Simulation summary

With ωB97X-D3(BJ), we obtain for the metathesis reaction RhF6 + SiCl4 → RhClF5 + SiCl3F in the gas phase a Rh-Cl bond length in the first product (bond formed by the reaction) of 2.37 Å, a Mayer's bond order for the new rhodium-chlorine bond in the first-listed product of 0.64, a Hirshfeld stockholder charge on the first product's rhodium atom of 0.86 e, a length of the new silicon–fluorine bond in the second reaction product of 1.58 Å, a Mayer bond order (MBO) of the newly formed Si–F bond in the second product of 1.18 and a Hirshfeld atomic charge of Si in the second reaction product of 0.42 e.
With ωB97X-D3(BJ), we obtain for the reactant complex (RC) of the protolysis Rh(CH3O)Cl2(g) + CH3OH(g) → Rh(CH3O)2Cl(g) + HCl(g) (total electron spin 0) a Rh-Cl bond length (bond that breaks during the reaction) of 2.20 Å, a Rh–Cl Mayer BO (bond cleaved in the reaction) of 0.99, a H-O bond length (bond that breaks during the reaction) of 0.97 Å, a H–O Mayer BO (bond cleaved in the reaction) of 0.92, a rhodium–oxygen distance for the bond that the reaction forms of 2.15 Å and a Mayer bond order of the new Rh–O bond made by the reaction of 0.33.
Calculations on the gas-phase proton-transfer reaction RhCl3F3 + HCl → RhCl4F2 + HF with ωB97X-D3(BJ) (remark: a species has a lower, rearranged form) yield a Rh-Cl bond length in the first product (bond formed by the reaction) of 2.30 Å, a Mayer's bond order for the new rhodium-chlorine bond in the first-listed product of 0.67 and a Hirshfeld stockholder charge on the first product's rhodium atom of 0.54 e.
With ωB97X-D3(BJ), we obtain for the reactant complex (RC) of the protolysis Rh(OH)Cl2(g) + H2O(g) → Rh(OH)2Cl(g) + HCl(g) (total electron spin 0) a Rh-Cl bond length (bond that breaks during the reaction) of 2.19 Å, a Rh–Cl Mayer BO (bond cleaved in the reaction) of 1.00, a H-O bond length (bond that breaks during the reaction) of 0.97 Å, a H–O Mayer BO (bond cleaved in the reaction) of 0.94, a rhodium–oxygen distance for the bond that the reaction forms of 2.15 Å and a Mayer bond order of the new Rh–O bond made by the reaction of 0.38.